## InRh₂SrSi (P4/nmm, No. 129)
r²SCAN results
average volume per atom: 19.4 A^3/atom

## MgGa2Te4 (R-3m)
r²SCAN+rVV10 results
average volume per atom: 30.7 A^3/atom

## CoAgCaF₆ (Cc, No. 9)
r²SCAN+U results
average volume per atom: 14.3 A^3/atom

## URb₃F₇ (Cm, No. 8)
r²SCAN+U results
average volume per atom: 21.6 A^3/atom

## AlFeMnSi (I4̄m2, No. 119)
r²SCAN results
average volume per atom: 12.3 A^3/atom

## Pu₂CuKS₄ (Cmcm, No. 63)
r²SCAN results
average volume per atom: 24.0 A^3/atom

## Pu₃HgCs₂O₁₂ (P1̄, No. 2)
r²SCAN+U results
average volume per atom: 18.2 A^3/atom

## Cu₃MgCa₃ (Cmcm, No. 63)
r²SCAN results
average volume per atom: 23.2 A^3/atom

## Ba6Rh2PtAg (R3)
r²SCAN results
average volume per atom: 39.2 A^3/atom

## SnCu₂La₂Si (P6̄m2, No. 187)
r²SCAN results
average volume per atom: 23.4 A^3/atom

## ScEuSb (I4/mmm, No. 139)
r²SCAN+rVV10 results
average volume per atom: 28.1 A^3/atom

## C11H11N3O3 (P21)
r²SCAN+rVV10 results
average volume per atom: 9.0 A^3/atom